{"formula": "α-cristobalite SiO2(101) with 4.9 Q³ silanols/nm²", "case": "C atom (in C5HCuF6O2; bonded to 3 F and C; one of 2 alike) of the adsorbed product of the step O-H* + Cu(hfac)2 → O-Cu(hfac)* + Hhfac, θ = 0.61 nm⁻²", "xc": "PBEsol ΔSCF on r2SCAN+rVV10 geometries", "remark": "its lab check passed, but had no case like this; the product may have lower forms", "C 1s core-level binding energy (CLBE, from the surface's pre-adsorption vacuum level, aligned to one measured peak) [eV]": 298.23}
{"formula": "bare a-HfO2 surface", "case": "C atom (in C3H9Si; bonded to 3 H and Si; C-Si 1.90 Å) of reacted SiMe3Cl (split into C3H9Si (on O) and Cl (on Hf)), θ = 0.84 nm⁻²", "xc": "PBEsol ΔSCF on r2SCAN+rVV10 geometries", "remark": "its lab check passed, but had no case like this; one small patch, and a learned potential made the glass; other products may be lower", "C 1s core-level binding energy (CLBE, from the surface's pre-adsorption vacuum level, aligned to one measured peak) [eV]": 289.56}